Simulation summary

PET-OMAD-S (machine-learned potential) predicts that BeZn2SeTe2 (P3m1) has an arithmetic mean of the Voigt and Reuss shear moduli of 28.45 GPa, a VRH-averaged elastic modulus E of 72.85 GPa, a second-order elastic constant C$_{11}$ of 96.85 GPa, a second-order elastic constant C$_{12}$ of 34.54 GPa, a second-order elastic constant C$_{13}$ of 30.33 GPa and a second-order elastic constant C$_{33}$ of 113.9 GPa.
TASK predicts that Pb$_{2}$CdS$_{2}$Se (Imm2) (+0.75% shear strain between [001] and [100]) has a directionally averaged hole effective mass (harmonic mean) of 0.303 m_e.
DFT (LDA) gives ZrPd$_{2}$Ga (P6$_{3}$/mmc) a DOS near E$_{F}$ (about ±0.2 eV) of 0.615 states/eV per atom.
DFT (PBEsol) gives Y$_{2}$LuZn$_{6}$Al$_{6}$ (Fmmm) a DOS near E$_{F}$ (about ±0.4 eV) of 0.271 states/eV per atom, an arithmetic mean of the Voigt and Reuss shear moduli of 56.17 GPa, a VRH-averaged elastic modulus E of 139.5 GPa, a VRH Poisson's ratio of 0.242, a longitudinal wave velocity of the polycrystalline aggregate of 5.389 km s⁻¹ and an aggregate shear-wave velocity V$_{S}$ of 3.144 km s⁻¹.
DFT (r2SCAN) gives zinc(II) oxide (P3m1) (-2.4% uniaxial strain along [11-20]) a ⟨ε$_{⊥}$⟩ of 0.866 %.
DFT (r2SCAN) gives Nb$_{7}$Mo (P4/mmm) (+1.5% biaxial strain in the (110) plane, other dimensions held) a DOS near E$_{F}$ (about ±0.2 eV) of 1.325 states/eV per atom and an average in-plane stress (tensile positive) of 5.352 GPa.
MACE-MPA-0 (machine-learned potential) gives MgPd$_{2}$Ag (Fm$\bar{3}$m) a V/N of 16 Å^3/atom.
DFT (LDA) predicts that In2ZnN (Cmcm) (+3% uniaxial strain along [100], other dimensions held) has a DOS near E$_{F}$ (about ±0.2 eV) of 0.239 states/eV per atom.